Computed values

According to r2SCAN+rVV10, the band of the symmetric Hf-C stretch of CH bonded to two C and Hf (mixed with the skeletal bend at Hf bonded to five C and three O; one mode per cell) at the reacting site after the step O-Hf(C5H5)(NMe2)(OH)* + H2O → O-Hf(C5H5)(OH)2* + HNMe2 (earlier: HfCp(NMe2)3 binds at O-H and loses NMe2 as HNMe2, then H2O replaces the grafted group's NMe2 with OH, releasing HNMe2) on (101) surface of α-cristobalite SiO2 with 4.9 Q³ silanols/nm² (1.6 nm² cell) (remark: the product may have lower forms) has a mean length of the bonds involved in the stretch of 2.504 Å and a Cartesian interatomic force constant along the bond of 3.2 eV/Å².
According to rev-vdW-DF2, the band of the Si-H stretch of SiH bonded to three Si (2 modes per cell) at the reacting site after the step Si-H* + CoCp2 → Si-C5H5* + CoH(C5H5) on H–Si(100)(2×1) with one Si–H bond per dimer atom (1.2 nm² cell) (remark: the product may have lower forms) has a mean length of the bonds involved in the stretch of 1.500 Å.
According to r2SCAN+rVV10, the band of the Hf-Cl stretch of Cl bonded to Hf (one mode per cell) at the reacting site after the step O-H* + O-HfCl3* → (O)2HfCl2* + HCl (earlier: HfCl4 binds at O-H and loses Cl as HCl; one surface proton had also moved) on hydroxylated m-HfO2(001) surface at a bridging OH coverage of 7.6 nm⁻² (1.1 nm² cell) (remark: the product may have lower forms) has a mean length of the bonds involved in the stretch of 2.359 Å and a Cartesian interatomic force constant along the bond of 13.2 eV/Å².